Calculated properties

crystal  space group  functional  lowest q = 0 optical phonon frequency ν_opt (minus sign if imaginary) [cm⁻¹]
YScGaN3  P3m1  PET-MAD-S 1.6 (machine-learned potential)  90.22
hexagonal zinc sulfide  -  MACE-MPA-0+D3(BJ) (machine-learned potential)  67.68